r2SCAN ΔSCF on r2SCAN+rVV10 geometries predicts that a surface O atom (bonded to 3 Hf, and to W of the adsorbate; 1.2 Å below the adsorbate-free surface's top heavy atom) beside reacted W(NtBu)2(NMe2)2 (turned into C12H31N4OW (with OH from the slab, on Hf and O)) on surface-hydroxylated m-HfO2(-111) (2.3 OH_t and 2.3 OH_br per nm²) (0.57 nm⁻² coverage) (remark: its lab check passed, but had no case like this; other products may be lower) has an O 1s core-level binding energy (CLBE, from the surface's pre-adsorption vacuum level, aligned to one measured peak) of 535.17 eV, a ΔBE(O 1s) vs. the substrate peak of -0.04 eV, an O 1s BE shift from the substrate line (initial-state part only) of -0.01 eV and a ΔBE_final(O 1s) vs. substrate peak of -0.03 eV.